compound; method; minimum adsorbate–surface Ru–Si distance [angstrom]; shortest adsorbate-surface Ru-Ru bond length [angstrom]; minimum adsorbate–surface I–Ru distance [angstrom]; Ru–I bond length in the adsorbate [angstrom]
RuI2 adsorbate on Ru/Si-terminated RuSi(110) in the CsCl structure; rev-vdW-DF2; 2.29; 2.84; 2.77; 2.60